Simulation summary

| formula | symmetry | case | functional | result |
|---|---|---|---|---|
| CdSnSeTe | R3m | - | rev-vdW-DF2 | average DOS within approximately ±0.4 eV of the Fermi level 0.200 states/eV per atom |
| Sc₄As₃Te | Cmmm | point defect Mo_Sc (next to 5 As and 1 Te), 1 in 16 | r²SCAN | average DOS within approximately ±0.4 eV of the Fermi level 0.323 states/eV per atom |
| Rh2PtIn | I4/mmm | - | HSE06 | average DOS within approximately ±0.4 eV of the Fermi level 0.792 states/eV per atom |
| Ti₂RhPtGa₂ | P6̄m2 | point defect Nb_Ti, 25% Nb | PBEsol | average DOS within approximately ±0.4 eV of the Fermi level 0.553 states/eV per atom |
| La₃Rh₇Au₂ | C2/m | - | r2SCAN+SOC | average DOS within approximately ±0.4 eV of the Fermi level 0.742 states/eV per atom |
| Pt₃PdTe₈ | C2/m | neutral point defect V_Te (site 2 of 3), 36-atom cell | PBEsol | average DOS within approximately ±0.4 eV of the Fermi level 0.439 states/eV per atom |
| Ba3Pt7Cu2 | R-3m | neutral Cu vacancy, 36-atom cell | HSE06 | average DOS within approximately ±0.4 eV of the Fermi level 0.267 states/eV per atom |
| Au3ZnSn3 | R-3 | - | r2SCAN+SOC | average DOS within approximately ±0.4 eV of the Fermi level 0.362 states/eV per atom |
| Ba₅Al₅P | P6̄m2 | - | rev-vdW-DF2 | average DOS within approximately ±0.4 eV of the Fermi level 0.404 states/eV per atom |
| AgCuIn₂Bi₂ | F222 | neutral point defect V_Ag, 36-atom cell | rev-vdW-DF2 | average DOS within approximately ±0.4 eV of the Fermi level 0.404 states/eV per atom |
| 6H-BaFeO₃ | - | - | optB88-vdW | average DOS within approximately ±0.4 eV of the Fermi level 0.276 states/eV per atom; spin polarization near the Fermi level -56.88 %; maximum spin magnetic moment on a single atom 3.531 Bohr magnetons |
| Hf₂Si | I4/mcm | - | r2SCAN+D3(BJ)-ATM | average DOS within approximately ±0.4 eV of the Fermi level 0.390 states/eV per atom |